When monoclinic K2H4TeO6 (space group C2/c, monoclinic) is calculated with r2SCAN+rVV10, the electrons per atom (filled shells, Te 5p) is 1.3, the band centre from the valence band top (filled shells, Te 5p) is -5.13 eV, the electrons per atom (filled shells, O 2p) is 5.1 and the band centre from the valence band top (filled shells, O 2p) is -2.28 eV.